compound & system & functional & remark & E_ads of the unreacted molecule (negative = bound) [eV] \\
\hline
clean Si(001)-(2×1) surface & reaction SiHCl3(g) → SiCl3* + H* (dissociative adsorption) at neighbouring atoms of two dimers in one row (bare Si and bare Si), 2.36 nm² surface cell & RPBE//r2SCAN+rVV10 & not checked against measurements & 0.17 \\